Computed values

Task: estimate the r²SCAN result for the (221) Al2IrLi surface (space group No. 225).
Answer: electron work function 3.9 eV